PBEsol run on rock-salt CsCl, ε_biax = +2% in the (001) plane, all other strains zero finished: mean NN distance = 3.450 Å, distance from cesium to the closest atom in its first coordination shell = 3.450 Å, first-shell Cs bond distance (max.) = 3.519 Å
PBE run on Cd6SSe5 (P3m1), +1.12% shear deformation between [0001] and [11-20] finished: mean NN distance = 2.653 Å, distance from selenium to the closest atom in its first coordination shell = 2.673 Å, first-shell Se bond distance (max.) = 2.692 Å
PBE run on MoGeSi (Cmmm), +2.4% uniaxial strain along [001], other dimensions held finished: mean NN distance = 2.642 Å, distance from silicon to the closest atom in its first coordination shell = 2.591 Å, first-shell Si bond distance (max.) = 2.760 Å
PBEsol run on lithium silver tantalum oxide (LiAgTa2O6) (R32), ε_biax = +3% in the (0001) plane, all other strains zero finished: mean NN distance = 2.072 Å, distance from silver to the closest atom in its first coordination shell = 2.387 Å, first-shell Ag bond distance (max.) = 2.387 Å
r2SCAN run on tin bismuth niobium oxide (Sn2BiNbO6), atomically thin sheet, strained +1.6% along both in-plane axes finished: mean NN distance = 2.078 Å, out-of-plane distance between the outermost atoms = 4.299 Å, distance from tin to the closest atom in its first coordination shell = 2.170 Å, first-shell Sn bond distance (max.) = 2.170 Å
PBEsol run on yttrium scandium indium nitride (Y2ScInN4) (R3m), +0.75% shear deformation between [1-100] and [0001] finished: mean NN distance = 2.330 Å, distance from scandium to the closest atom in its first coordination shell = 2.261 Å, first-shell Sc bond distance (max.) = 2.337 Å
r2SCAN run on lead tin fluoride (PbSnF4) (C2221), ε_biax = +2% in the (010) plane, all other strains zero finished: mean NN distance = 2.201 Å, distance from tin to the closest atom in its first coordination shell = 2.102 Å, first-shell Sn bond distance (max.) = 2.301 Å
PBEsol run on iron zinc oxide (FeZnO2) (P-6m2), in the MnZnO2 lattice finished: mean NN distance = 2.050 Å, avg. NN distance at the Fe site (5 neighbors) = 2.104 Å
rev-vdW-DF2 run on SnGe3S4 (Pm), in the SnGe3Se4 lattice finished: mean NN distance = 2.475 Å, avg. NN distance at the S site (3 neighbors) = 2.551 Å
PBE run on SnZn3S2Se2, atomically thin sheet finished: mean NN distance = 2.453 Å, out-of-plane distance between the outermost atoms = 3.178 Å, length of lattice vector a = 3.849 Å, b = 7.472 Å, avg. NN distance at the Zn site (3 neighbors) = 2.465 Å
PBE run on Ti2Sn2TeS3Se4, atomically thin sheet, in the Hf2Sn2TeS3Se4 lattice finished: mean NN distance = 2.532 Å, out-of-plane distance between the outermost atoms = 3.290 Å, avg. NN distance at the Ti site (6 neighbors) = 2.590 Å
PBEsol run on MnB2VO6 (R-3), +3.38% shear strain between [11-20] and [1-100] finished: mean NN distance = 1.506 Å, distance from boron to the closest atom in its first coordination shell = 1.379 Å, first-shell B bond distance (max.) = 1.387 Å
r2SCAN run on intermetallic PbCu2 (I4/mmm), in the MgCu2 lattice finished: mean NN distance = 2.521 Å, avg. NN distance at the Pb site (14 neighbors) = 2.834 Å
PBEsol run on 21R-SiC (R3m), +2.25% shear deformation between [11-20] and [1-100] finished: mean NN distance = 1.879 Å, distance from silicon to the closest atom in its first coordination shell = 1.878 Å, first-shell Si bond distance (max.) = 1.895 Å
PBEsol run on VNbAs2Cl2 (P2/m), ε_biax = +3% in the (010) plane, all other strains zero finished: mean NN distance = 2.470 Å, distance from chlorine to the closest atom in its first coordination shell = 2.398 Å, first-shell Cl bond distance (max.) = 2.510 Å
PBE run on Ti2SSe3, sheet finished: mean NN distance = 2.488 Å, out-of-plane distance between the outermost atoms = 3.206 Å, length of lattice vector a = 3.504 Å, b = 12.11 Å, avg. NN distance at the Ti site (6 neighbors) = 2.531 Å